DFT results

With rSCAN, we obtain for cubic K2SnCl6 in Fm-3m (remark: doubtful: it includes the strain energy of another functional's geometry) an energy relative to the P4/mnc structure of 4.83 meV/atom.